Calculated properties

LAK on r²SCAN geometries run on amorphous InGaZnO4 of low density (4.75 g/cm³), O atom (bonded to 1 In, 1 Ga and 1 Zn; 3.71 Å from the defect) at an O vacancy holding one H (charge -1; as H on metal; the missing O was bonded to 2 In, 1 Ga and 1 Zn; nearest metals Zn at 2.1 Å, Ga at 2.2 Å, In at 2.6 Å, Ga at 3.2 Å and In at 3.2 Å) (remark: such values missed their lab check; a learned potential made the glass; it may ionize in a larger cell; metals trap two of the electrons, and in HSE06 such forms are almost never as stable as charge +1; includes a lasting rearrangement of the glass) finished: quadrupole coupling C_Q of ¹⁷O = 4.53 MHz